{"compound": "4-cation-layer free-standing (110) slab of α-PbO2-structured TiO2 (Pbcn)", "system": "indexed with a = 4.5 Å, b = 5.5 Å, c = 4.9 Å, coverage of 3 H2O per 35 Å² on each surface", "method": "r²SCAN+rVV10", "remark": "not checked against measurements; some molecules are loosely bound and turn easily; sensitive to the arrangement of H", "layer-averaged cation Bader charge (cation layer 1, numbered from the side with the higher vacuum level) [e]": 2.36, "layer-averaged cation Bader charge (cation layer 2, numbered from the side with the higher vacuum level) [e]": 2.35, "layer-averaged cation Bader charge (cation layer 3, numbered from the side with the higher vacuum level) [e]": 2.35, "layer-averaged cation Bader charge (cation layer 4, numbered from the side with the higher vacuum level) [e]": 2.35}
{"compound": "unsupported 6-cation-layer ZrO2 (100) slab cleaved from the cubic Fm-3m phase", "system": "H2O uptake: 1 per 26 Å² per face", "method": "r²SCAN+rVV10", "remark": "not checked against measurements; the film left that phase as it relaxed, and what it became depends on the search", "mean cation q_Bader (cation layer 1 from the surface, two-face average) [e]": 2.66, "mean cation q_Bader (cation layer 2 from the surface, two-face average) [e]": 2.68, "mean cation q_Bader (cation layer 3 from the surface, two-face average) [e]": 2.68}
{"compound": "a free-standing (100) film of 2 cation layers cut from α-PbO2-type (Pbcn) SnO2", "system": "indexed on a 4.7 × 5.7 × 5.2 Å cell, bare", "method": "r²SCAN+rVV10", "remark": "not checked against measurements", "mean cation q_Bader (cation layer 1 from the surface, two-face average) [e]": 2.44}